Simulation summary

tetragonal Al₃Cr₄ (space group I4/mmm), Al-site Ga (next to 8 Al and 6 Cr), sublattice concentration 1/15 by r2SCAN meta-GGA (remark: doubtful: it includes the strain energy of another functional's geometry) => substitution energy 0.35 eV
D019 GaMn₃, Mn-site Hf, sublattice concentration 1/18 by HSE06 hybrid DFT (remark: not the ground state; doubtful) => substitution energy -0.36 eV
chalcopyrite CuBSe₂, B-site Ga, sublattice concentration 1/8 by r2SCAN meta-GGA => substitution energy -1.14 eV
auricupride (Cu₃Au), Cu-site Ru, sublattice concentration 1/24 by HSE06 hybrid DFT (remark: doubtful: it includes the strain energy of another functional's geometry) => substitution energy 1.59 eV
Fe2Al3Si (space group Fd-3m), Ge substituting for Al, 1 in 12 by r2SCAN meta-GGA => substitution energy 0.97 eV
L12 PdCu3 (space group Pm-3m), Y substituting for Pd, 1 in 8 by HSE06 hybrid DFT => substitution energy 0.97 eV
monoclinic Bi₂Sc₃Se (space group C2/m), Bi-site Mo (site 2 of 3), sublattice concentration 1/12 by GGA-PBEsol => substitution energy 2.75 eV
tetragonal Al₃GaSc₂N₆ (space group P4mm), Sc-site Ti (site 1 of 2), sublattice concentration 1/8 by SCAN+rVV10 (remark: doubtful: it includes the strain energy of another functional's geometry) => substitution energy 0.52 eV
Zr3Pt2AuAl3 (space group P31m), Fe substituting for Pt, 1 in 6 by r²SCAN+rVV10 => substitution energy 2.68 eV
palmierite-type Nb₂Ba₃O₈, O-site Si (2-fold site), sublattice concentration 1/32 by GGA-PBEsol => substitution energy 7.97 eV
triclinic CdGe₂O₅ (space group P-1), Cd-site Bi, sublattice concentration 1/4 by mBEEF (remark: doubtful: it includes the strain energy of another functional's geometry) => substitution energy 2.02 eV
Tl3TaS4 (space group I-43m), Ti substituting for Ta, 1 in 4 by SevenNet-0 (machine-learned potential) => substitution energy -0.32 eV
Cd2HgZn3Se6 (space group Cm), Cl substituting for Se (next to 1 Cd, 2 Hg and 1 Zn), 1 in 18 by r2SCAN meta-GGA => substitution energy 0.42 eV
tetragonal Al₄Zn₃Ba (space group P4/mmm), Al-site Sn, sublattice concentration 1/16 by SevenNet-0 (machine-learned potential) => substitution energy -0.13 eV
tetragonal In₂SbBi (space group P-4m2), In-site Mg, sublattice concentration 1/16 by GGA-PBEsol (remark: doubtful) => substitution energy -0.15 eV
CdAl2S3Se (space group P1), P substituting for Se, 1 in 5 by r²SCAN+D4 (remark: doubtful: it includes the strain energy of another functional's geometry) => substitution energy 2.15 eV